Computed values

Cu3MgMn4O12 (Im-3); HSE; theoretical VBM–CBM gap 1.36 eV
monoclinic silicon phosphide (C2/m); r²SCAN with spin–orbit coupling; SOC-induced valence-band spin splitting 0.00 meV; spin-splitting parameter α of the valence band 0.00 eV Å; conduction band spin-splitting energy 0.00 meV; conduction band spin splitting parameter αc 0.00 eV Å
LaFe2Al (Pmma); r²SCAN; d ln M/d ln V 0.72; bulk modulus B 66.9 GPa
orthorhombic Sr3Fe2CmO8 (Amm2); r²SCAN+U; electron effective mass along the b axis 0.14 m₀; conduction-band effective mass along a 0.41 m₀
Mn5Fe5Si2C2 (Cmcm); r²SCAN; occupation n_3d per Mn atom 5.7; EF-referenced center of mass of the occupied Mn 3d partial DOS -2.82 eV; occupation n_3d per Fe atom 6.8; EF-referenced center of mass of the occupied Fe 3d partial DOS -2.78 eV; occupation n_3p per Si atom 3.3; EF-referenced center of mass of the occupied Si 3p partial DOS -4.57 eV
monoclinic Cu2AsPO7 (Cm); r²SCAN; shear modulus 46.5 GPa; Young's modulus 120 GPa; Poisson's ratio σ 0.29; mass per unit volume 4.49 g cm⁻³; bulk modulus B 78.2 GPa; universal anisotropic index 2.4
tetragonal MgCdSi2P4 (I-4); GW (G₀W₀@r²SCAN); theoretical VBM–CBM gap 2.31 eV
triclinic C4H6Cl2N2OV (P-1); r²SCAN+rVV10; site-resolved magnetic moment (V) 0.66 Bohr magnetons; site-resolved magnetic moment (O) -0.12 Bohr magnetons
rhombohedral YInPo2 (R-3m); r²SCAN+rVV10; intensity reflection coefficient at 450 nm 51 %; intensity reflection coefficient at 550 nm 46 %; intensity reflection coefficient at 633 nm 42 %; intensity reflection coefficient at 650 nm 41 %
trigonal Ba3SrFe2O9 (P-3m1); r²SCAN+U; antiferromagnetic-to-paramagnetic transition temperature 42 K; magnetic transition temperature from mean-field theory (MFT) 92 K; Weiss constant θ 73 K; magnon bandwidth W 40 meV; maximum spin wave speed c_max 1.8 km/s; minimum spin-wave velocity 1.2 km/s
orthorhombic Ca2NpO5 (Cmcm); r²SCAN shifted to the HSE06 gap; refractive index extrapolated to infinite wavelength 1.86; electronic dielectric constant 3.46; index of refraction at 589 nm 1.90; optical birefringence (λ → ∞) 0.101; birefringence Δn at 589 nm 0.096; Abbe value 31
orthorhombic Ba4AuAsO (Cmcm); r²SCAN+rVV10; closest Ba–O contact distance 2.62 angstrom; closest Ba–Au contact distance 3.17 angstrom; closest Ba–As contact distance 3.21 angstrom
monoclinic Ba2AmMoO6 (C2/m); r²SCAN+U; plasma frequency ωp 0.41 eV; root mean square (RMS) electron velocity on the Fermi surface 1.94 ×10⁵ m/s; product of electrical resistivity ρ and carrier mean free path λ 617 ×10⁻¹⁶ Ω m²; smallest intraband plasma frequency 0.01 eV; largest principal plasma frequency 0.53 eV; ρ0λ along the best axis 357 ×10⁻¹⁶ Ω m²
Ca3Ga2 (P4/mbm); r²SCAN; calcium 3d density of states at the Fermi energy per eV per calcium atom 0.49; gallium 4s density of states at the Fermi energy per eV per gallium atom 0.020; gallium 4p density of states at the Fermi energy per eV per gallium atom 0.72
FeNi3Rh (P1); r²SCAN; iron 3d density of states at the Fermi energy per eV per iron atom 0.49; nickel 3d density of states at the Fermi energy per eV per nickel atom 0.83; rhodium 4d density of states at the Fermi energy per eV per rhodium atom 0.67
tetragonal Mg4MnTe4Se (I-4); r²SCAN+rVV10; energy separation to the next valence band of the same spin 0.00 eV
orthorhombic Ca2Au3Ga (Fmmm); r²SCAN; imaginary part of the dielectric constant due to interband transitions at 0.5 eV 39; imaginary part of the dielectric constant due to interband transitions at 0.75 eV 39; imaginary part of the dielectric constant due to interband transitions at 1 eV 18; imaginary part of the dielectric constant due to interband transitions at 1.25 eV 14; imaginary part of the dielectric constant due to interband transitions at 1.5 eV 17; imaginary part of the dielectric constant due to interband transitions at 2 eV 9.9
orthorhombic Ba2BN2F (Pnma); r²SCAN; conduction-band density-of-states effective mass 1.0 m₀; effective conduction band density of states (300 K) 2.7e+19 cm^-3; energy of the next conduction band above the lowest one 0.00 eV; mh 1.7 m₀; density-of-states mass md* for holes 2.4 m₀; effective valence band density of states (300 K) 9.4e+19 cm^-3
hexagonal Nb2Mn3Si (P63/mmc); r²SCAN; unscreened Drude plasma energy 2.57 eV; smallest eigenvalue of the unscreened plasma frequency tensor 2.44 eV; lowest plasmon energy 21.11 eV; LSPR quality factor −ε′/ε″ (λ = 633 nm) 0.07; solar-weighted absorptance of an optically thick sample 38 %; T_vis of a 10 nm film 17 %
rhombohedral Ti2PTe (R3m); r²SCAN; mean imaginary part of the interband dielectric function from 800 to 2500 nm 28
tetragonal Y2MgRuC (P4/mmm); r²SCAN; ρλ product along the least favorable axis 28.7 ×10⁻¹⁶ Ω m²
Zr2RuRh (P4/mmm); r²SCAN; lightness in the CIE L*a*b* color space 73; a* coordinate in CIELAB color space 4; b* value 3; C* (CIELAB color) 5
monoclinic C14H20Br3IN2 (C2/c); r²SCAN+rVV10 shifted to the HSE06 gap; index of refraction for b-polarized light (589 nm) 1.69; refractive index at 26° from [001] at a wavelength of 589 nm 1.69; refractive index at 589 nm for light polarized at 44° to a 2.18
monoclinic La8Ru2Rh3 (C2/m); r²SCAN; occupation n_4d per Rh atom 8.4; EF-referenced center of mass of the occupied Rh 4d partial DOS -2.62 eV
YNpCl6 (C2); r²SCAN+rVV10; EFG Vzz (Y) 1.72 ×10²¹ V/m²; asymmetry parameter of the electric field gradient at Y 0.10
ScHf2B6 (P6/mmm); r²SCAN; shear modulus 244 GPa; Young's modulus 544 GPa; Poisson's ratio σ 0.12; mass per unit volume 8.69 g cm⁻³; bulk modulus B 236 GPa; universal anisotropic index 0.10
cubic Sc2NiRh (Fm-3m); r²SCAN; volume-normalised absorption cross-section of a small spherical particle in water over 400–700 nm 21 μm²/μm³; volume-normalised absorption cross-section of a small spherical particle in water over 700–1350 nm 8.1 μm²/μm³
monoclinic Y2Sc3Si4 (P21/c); r²SCAN; bulk modulus K 93 GPa
trigonal K2AgRhCl6 (P-3m1); r²SCAN+rVV10; ab-plane effective electron mass 1.0 m₀; effective mass of electrons along the crystallographic c axis 6.3 m₀
tetragonal LaZnSn2 (P4/nmm); r²SCAN; intensity reflection coefficient at 450 nm 50 %; intensity reflection coefficient at 550 nm 52 %; intensity reflection coefficient at 633 nm 52 %; intensity reflection coefficient at 650 nm 52 %
Cs3AgO2 (Pnnm); r²SCAN+rVV10; shear modulus 9.8 GPa; Young's modulus 26.1 GPa; Poisson's ratio σ 0.32; mass per unit volume 5.32 g cm⁻³; bulk modulus B 24.2 GPa; universal anisotropic index 1.7
rhombohedral Co3Ga4 (R-3m); r²SCAN; elastic constant C11 268 GPa; elastic constant C12 101 GPa; elastic constant C13 71.4 GPa; elastic constant C33 262 GPa; elastic constant C44 62.3 GPa; elastic constant C14 -10.1 GPa